crystal & system & method & remark & (+2/0) charge transition level above the VBM of amorphous In$_2$O$_3$ [eV] \\
\hline
defect complex V_O + 2 F near the heterointerface of an amorphous HfO$_2$ film on amorphous In$_2$O$_3$ & a-In$_2$O$_3$ side of interface 1, d = 0.6 Å & hybrid DFT (HSE06) & one site in one model; the glass itself may hold the carrier; this method missed its lab check & 0.91 \\